First-principles data

Formula  Space group  Case  Theory  Relative volume change [%]
potassium tantalum niobium oxide K2TaNbO6  P4/mmm  at 4 GPa  DFT-PBEsol  -1.921
O4Sb2Sn  R-3m  at 0.5 GPa  PBE+D3(BJ)  -1.032
Hg6PAs  P-6m2  at 1 GPa  PBE+D3(BJ)  -1.880
ruthenium niobium nitride RuNbN2  P4/mmm  at 3 GPa  DFT-PBE  -0.957
AsOSbZn  P4/nmm  at 6 GPa  DFT-r2SCAN  -6.226
Al4As2NP  R3m  at 3 GPa  DFT-r2SCAN  -3.015
Ba3P2SZn  P4/mmm  at 0.5 GPa  DFT-PBE  -1.394
AgNiAsCl  R3m  at 10 GPa  DFT-PBEsol  -10.65
magnesium iridium arsenide MgIrAs2  R3m  at 1.5 GPa  DFT-PBE  -2.047
high quartz (O2Si)  -  at 10 GPa  DFT-PBE  -6.830
C6GeSi7  R3m  at 4 GPa  r2SCAN+rVV10  -3.827
indium aluminum antimonide InAlSb2  R3m  at 1 GPa  DFT-PBE  -2.206
Cu-Pt compound CuPt  P4/mmm  at 4.5 GPa  DFT-PBE  -2.223
ScVPSb  P63mc  at 5 GPa  DFT-PBE  -4.321
O8Si3Sn  R3m  at 5 GPa  DFT (LDA)  -3.637
hafnium zirconium oxide Hf3Zr2O10  R-3m  at 8 GPa  DFT-PBEsol  -2.802